DFT results

Ti2Pb [P63/mmc] by DFT-r2SCAN → wavenumber of the lowest-lying optical phonon at the Brillouin zone centre (negative if imaginary) 49.33 cm-1
orthorhombic TaVPt6 [#65], (001)-plane biaxial strain: +2.4%, cell clamped out of plane by DFT-r2SCAN → wavenumber of the lowest-lying optical phonon at the Brillouin zone centre (negative if imaginary) 44.83 cm-1
Ta2VN3 [P-62c] by PET-OMat-S (machine-learned potential) → wavenumber of the lowest-lying optical phonon at the Brillouin zone centre (negative if imaginary) 152.6 cm-1
cubic NaSrAlH6 [#216] by DFT-HSE06 → wavenumber of the lowest-lying optical phonon at the Brillouin zone centre (negative if imaginary) 13.84 cm-1